Simulation summary

1. BaZrWN4 in No. 4: DFT (r2SCAN) mass density 6.68 g cm⁻³, E_compound − E_competing phases 38 meV per atom, cohesion energy 6.13 eV/atom
2. Mg4Co8Si16O39(OCN)F9 in P1: r²SCAN+U+rVV10 volume 11.7 Å^3/atom
3. Li2MgHfO4 in No. 119: DFT (r2SCAN) volume 9.8 Å^3/atom
4. Hf4CrC5 in No. 87: DFT (r2SCAN) mass density 11.50 g cm⁻³, E_compound − E_competing phases 116 meV per atom, cohesion energy 7.45 eV/atom, DOS(EF) 0.32 per eV per atom
5. HfMo3O6 in No. 193: DFT (r2SCAN) enthalpy of formation -1.99 eV/atom
6. Ti2MnFeRu4 in No. 123: DFT (r2SCAN) magnetization M 0.93 μB/atom
7. ScNiCuAl in No. 216: DFT (r2SCAN) mass density 5.72 g cm⁻³, E_compound − E_competing phases 20 meV per atom, cohesion energy 4.55 eV/atom, DOS(EF) 0.55 per eV per atom
8. CsRbAu2 in I41/acd: DFT (r2SCAN) magnetization M 0.00 μB/atom
9. MgMnTa2Se6 in No. 1: r²SCAN+rVV10 (remark: the magnetic order is undecided) magnetization M 0.21 μB/atom
10. Mn2GeO4 (manganese orthogermanate) in No. 62: hybrid DFT (HSE06) magnetization M 0.00 μB/atom
11. (NH4)2K3Al4TaF22 in No. 1: hybrid DFT (HSE06) calculated bandgap energy 6.94 eV
12. InNb3O6 in No. 63: DFT (r2SCAN) magnetization M 0.00 μB/atom
13. TlAsO3 in No. 148: hybrid DFT (HSE06) calculated minimum direct energy gap 3.82 eV
14. CsTaS4 in No. 9: derived from DFT (r²SCAN) band gap of the r2SCAN starting point for G0W0 1.46 eV
15. LaMnF6 in No. 11: r²SCAN+U (remark: the magnetic order is undecided) magnetization M 0.50 μB/atom
16. MnFeGa2 in No. 47: DFT (r2SCAN) enthalpy of formation -0.17 eV/atom